Calculated properties

Crystal & Symmetry & System & Method & Remark & Result \\
\hline
Zr$_{3}$P$_{4}$ & No. 220 & - & DFT-LDA & - & mean atomic volume 16.7 Å3/atom \\
ZnNiY$_{2}$ & No. 11 & - & DFT (PBEsol) & - & mean atomic volume 20.8 Å3/atom \\
Sc$_{3}$HfBe$_{8}$ & No. 69 & - & PBEsol+SOC & - & enthalpy of formation -0.07 eV/atom \\
RhLiCs$_{2}$F$_{6}$ & No. 164 & - & PBEsol+DMFT & - & largest screened d-shell local moment in the paramagnetic phase 0.044 μB; maximum equal-time d-shell moment 0.807 μB \\
Rb2SnCl4 & C2/m & - & r2SCAN meta-GGA & - & m$_{h}$* (harmonic average over directions) 1.924 m_0 \\
MoW$_{2}$S$_{5}$Te & No. 156 & - & GFN1-xTB (tight binding) & doubtful: it relaxed to a cell whose proportions differ from the given one's by over 8% & effective mass of electrons 0.88 m_0 \\
Ag$_{5}$ScAs & No. 123 & at the lattice parameters of ScPd$_{5}$As & HSE06 hybrid DFT & - & K$_{0}$ 206 GPa \\
AgPt$_{3}$ & No. 25 & - & HSE06 hybrid DFT & - & enthalpy of formation 0.03 eV/atom \\
NiMo$_{5}$Nb$_{6}$ & No. 71 & - & SevenNet-0 (machine-learned potential) & - & softest optical mode frequency at q = 0 (negative if unstable) 54.26 cm^-1 \\
Zr$_{2}$Hf$_{2}$S$_{7}$Se & No. 156 & [0001] axis strained uniaxially by +2% & HSE06+D3 & - & mean atomic volume 23.8 Å3/atom \\
Sn$_{5}$Mg$_{2}$S$_{5}$Se$_{2}$ & No. 160 & under biaxial strain of -1.6% in the (10$\bar{1}$0) plane & r2SCAN meta-GGA & - & DOS within ~0.4 eV of E$_{F}$ 0.050 states/eV per atom; energy relative to the unstrained structure 3.862 meV/atom; average of the two in-plane principal stresses (tension taken as positive) -1.691 GPa \\
BaAgTeF & P4/nmm & on the lattice of EuAgTeF & r2SCAN meta-GGA & - & stiffness matrix element C33 79.97 GPa; stiffness matrix element C44 37.50 GPa; polycrystalline Poisson's ratio ν (Hill average) 0.343; longitudinal wave speed c$_{L}$ in a polycrystal 4.031 km s⁻¹; polycrystalline transverse sound velocity 1.972 km s⁻¹; Debye temperature from elastic constants 234.7 K \\